Simulation summary

Within r2SCAN, SrCo2Ga3 [Cmcm] is found to have a lattice constant a of 10.11 Å, a lattice constant b of 7.613 Å and a lattice constant c of 5.231 Å.
Pt4Cu3 [R3] was studied in r2SCAN, where its density of states within about 0.4 eV of the Fermi level equals 0.747 states/eV per atom.
Within MS0, the (100) face of Rb2MgHF3 [Immm] (10.1 Å film) is found to have an ionization potential of 4.90 eV.
The (11-20) face of SrMg2P2 [P-3m1] (8.6 Å film) was studied in mBEEF, where its electron affinity equals 2.48 eV.
Within r2SCAN, nickel replacing iron (next to 8 Fe) in Fe5Al [C2/m] (1 in 20) is found to have a lattice constant a of 4.011 Å, a lattice constant b of 12.01 Å, a lattice constant c of 2.993 Å, a mean distance from the doped site to its 8 nearest neighbours of 2.495 Å and a change in volume per atom of -0.028 %.
Within HSE06, the (10-10) surface of Nb2ZnAl3 [P63/mmc] (8.9 Å film) (remark: doubtful: it includes the strain energy of another functional's geometry) is found to have a surface energy of 2.01 J/m².
The (111) face of niobium [Fd-3m] (11.0 Å film) was studied in HSEsol, where its density of states within about 0.2 eV of the Fermi level equals 0.555 states/eV per atom.
The (11-20) face of In2Al2AsSb3 [P3m1] (6.6 Å film) was studied in r2SCAN, where its surface energy equals 0.52 J/m².
Neutral interstitial tantalum in HfZrTaS6 [P312] (27-atom cell, from the pure elements) was studied in r2SCAN+D3(BJ), where its formation energy equals -0.46 eV.
Within HSE06, the (110) surface of Ca5AuZn4 [P4/mmm] (5.1 Å film) (remark: doubtful) is found to have a work function of 2.88 eV.
Within PBEsol, the (110) face of Ru2CoCuAl4 [P4mm] (8.4 Å film) is found to have a mean distance to the nearest neighbour of 2.476 Å, a distance between the film's outermost nuclei of 6.471 Å and a shortest distance between two atoms of 2.307 Å.
A neutral Br-on-Cl antisite in Tl2SeCl2Br4 [I4/m] (36-atom cell) was studied in DSH, where its computed widest gap near the Fermi level equals 2.994 eV and its computed gap between filled and empty levels equals 2.994 eV.
Within r2SCAN+rVV10, the (100) face of InGaAl2P4 [I-42m] (8.4 Å film) is found to have a surface energy of 1.39 J/m².
Within r2SCAN, Y2Ag2S2TeSe [P1] is found to have a mean distance from Te to its 5 nearest neighbours of 2.953 Å.
Within HSE06, the (101) face of Ca5Mg4Al [P4/mmm] (7.6 Å film) (remark: doubtful) is found to have a density of states within about 0.2 eV of the Fermi level of 0.712 states/eV per atom.
Within r2SCAN+SOC, the (11-20) surface of LaTlSSe [R3m] (6.4 Å film) (remark: doubtful: it includes the strain energy of another functional's geometry) is found to have a surface energy of 0.67 J/m².